TaCuAl2 in I4/mmm, no. 139 by WC => DOS within ~0.2 eV of E_F 1.115 states/eV per atom, avg. Fermi velocity v_F 2.715 10⁵ m/s
TiMo2NbS8 in P3m1, +1% biaxial strain in the (0001) plane by PBE+D3(BJ) => cell volume per atom 18.1 A^3/atom
GeSi4 in R3m, -2.25% uniaxial strain along [11-20] by LAK => calculated direct band gap 1.907 eV
TiBiSc2O6 in R3, no. 146 by revPBE (remark: doubtful: it includes the strain energy of another functional's geometry) => formation energy from the elements -2.62 eV atom⁻¹
ordered Si0.5Ge0.5 in Pmma, no. 51 by PBE => cell volume per atom 21.9 A^3/atom
Na2CaZnF6 in P4/mmm, no. 123 by PET-MAD-S 1.6 (machine-learned potential) => formation energy from the elements -3.09 eV atom⁻¹
LaFeAl2O6 in I-42m, no. 121 by PBEsol (remark: not the ground state) => formation energy from the elements -2.60 eV atom⁻¹
RuCuAl2 in P4/mmm, no. 123, -3% biaxial strain in the (100) plane by PBE => unit cell dimension c 5.550 angstrom, crystallographic density D_x 6.940 g/cm³, ⟨d_NN⟩ 2.569 angstrom, min. Al–1NN distance 2.561 angstrom, distance from Al to its farthest first-shell neighbor 3.166 angstrom, out-of-plane strain normal to (100) 3.160 %
Y2ScInN4 in I-4m2, no. 119, +3% biaxial strain in the (001) plane by PBE => strain-induced change in total energy 20.08 meV per atom, mean in-plane stress σ_∥ (positive = tensile) 7.317 GPa
BAlAsBi in P3m1, no. 156, on the lattice of BAlAsSb by LDA => lowest optical phonon frequency at Γ (imaginary shown as negative) 23.37 cm⁻¹
stannite Cu2HgSiTe4 in I-42m, +0.75% uniaxial strain along [110] by PBE (remark: doubtful) => uniaxial stress σ (positive in tension) 0.282 GPa
EuPbS2 in R-3m by PBEsol => formation energy from the elements -1.37 eV atom⁻¹